Calculated properties

Within r2SCAN+D3(BJ), Pb3Se4 (C2/m) is found to have a density of states within about 0.2 eV of the Fermi energy of 0.514 states/eV per atom.

Ta6V2Pd (Immm) (+1% uniaxial strain along [010]) was studied in BEEF-vdW, where its density of states within about 0.2 eV of the Fermi energy equals 0.942 states/eV per atom, its strain-induced change in total energy equals 1.036 meV atom⁻¹ and its uniaxial stress (+ tensile, − compressive) equals 1.837 GPa.

Within HISS, NbCo3Al2 (P4/mmm) is found to have a density of states within about 0.2 eV of the Fermi energy of 0.315 states/eV per atom.

Fe1 Hf3 (#223) was studied in AM05 (remark: not the ground state), where its density of states within about 0.2 eV of the Fermi energy equals 1.452 states/eV per atom, its DOS spin polarization near EF equals -13.32 % and its highest spin magnetic moment among all atomic sites equals 1.254 Bohr magnetons.

Within r2SCAN, Sn1 Te4 Ti1 (#10) is found to have a density of states within about 0.2 eV of the Fermi energy of 0.386 states/eV per atom.

Within PBEsol, Co3 Fe1 Mn1 Pd3 (#99) is found to have a density of states within about 0.2 eV of the Fermi energy of 1.002 states/eV per atom, a DOS spin polarization near EF of -33.89 % and a highest spin magnetic moment among all atomic sites of 3.255 Bohr magnetons.

Pt (Fm-3m) was studied in LDA, where its density of states within about 0.2 eV of the Fermi energy equals 1.732 states/eV per atom and its average band velocity magnitude at EF equals 4.467 10⁵ m/s.

Ag1 Au5 Bi2 Ga2 (#156) was studied in LDA, where its density of states within about 0.2 eV of the Fermi energy equals 0.371 states/eV per atom.

Within LDA, Cr1 P8 W1 (#5) is found to have a density of states within about 0.2 eV of the Fermi energy of 0.181 states/eV per atom.

Within r2SCAN, C3 Cr2 Lu2 (#12) (biaxial ε∥ = +1.6%, (100) plane) (remark: doubtful: the average over energy may be far from the value at the Fermi level itself, and can even change the other way) is found to have a density of states within about 0.2 eV of the Fermi energy of 0.589 states/eV per atom.

Within r2SCAN, In3S4 (Cmmm) is found to have a density of states within about 0.2 eV of the Fermi energy of 0.133 states/eV per atom.

Within r2SCAN, GdScSi (I4/mmm) (+4.5% biaxial strain in the (001) plane) is found to have a density of states within about 0.2 eV of the Fermi energy of 0.457 states/eV per atom, a DOS spin polarization near EF of 69.61 % and a highest spin magnetic moment among all atomic sites of 7.011 Bohr magnetons.